Calculated properties

amorphous tin indium gallium silicon oxide (In/(Sn+In+Ga+Si) = 0.26, Ga/(Sn+In+Ga+Si) = 0.24, Si/(Sn+In+Ga+Si) = 0.15) by r²SCAN+rVV10 (remark: a learned potential made the glass) -> harmonic specific heat at 100 K 0.173 J g⁻¹ K⁻¹, harmonic specific heat at 150 K 0.259 J g⁻¹ K⁻¹, harmonic specific heat at 200 K 0.326 J g⁻¹ K⁻¹, harmonic specific heat at 250 K 0.378 J g⁻¹ K⁻¹, harmonic specific heat at 300 K 0.417 J g⁻¹ K⁻¹, harmonic specific heat at 400 K 0.469 J g⁻¹ K⁻¹
amorphous C93H7 at 2.408 g/cm³ by r²SCAN+rVV10 (remark: a learned potential made the glass) -> harmonic specific heat at 100 K 0.115 J g⁻¹ K⁻¹, harmonic specific heat at 150 K 0.257 J g⁻¹ K⁻¹, harmonic specific heat at 200 K 0.423 J g⁻¹ K⁻¹, harmonic specific heat at 250 K 0.595 J g⁻¹ K⁻¹, harmonic specific heat at 300 K 0.762 J g⁻¹ K⁻¹, harmonic specific heat at 400 K 1.06 J g⁻¹ K⁻¹
amorphous Si-Ge-O (cation ratio Si:Ge = 94:6) by r²SCAN+rVV10 (remark: a learned potential made the glass; the cells have voids) -> harmonic specific heat at 100 K 0.253 J g⁻¹ K⁻¹, harmonic specific heat at 150 K 0.397 J g⁻¹ K⁻¹, harmonic specific heat at 200 K 0.518 J g⁻¹ K⁻¹, harmonic specific heat at 250 K 0.621 J g⁻¹ K⁻¹, harmonic specific heat at 300 K 0.708 J g⁻¹ K⁻¹, harmonic specific heat at 400 K 0.841 J g⁻¹ K⁻¹
amorphous Ge–As–Te–S (24 at.% Ge, 30 at.% As, 26 at.% Te and 20 at.% S) by r²SCAN+rVV10 (remark: a learned potential made the glass) -> harmonic specific heat at 100 K 0.210 J g⁻¹ K⁻¹, harmonic specific heat at 150 K 0.253 J g⁻¹ K⁻¹, harmonic specific heat at 200 K 0.275 J g⁻¹ K⁻¹, harmonic specific heat at 250 K 0.287 J g⁻¹ K⁻¹, harmonic specific heat at 300 K 0.295 J g⁻¹ K⁻¹, harmonic specific heat at 400 K 0.303 J g⁻¹ K⁻¹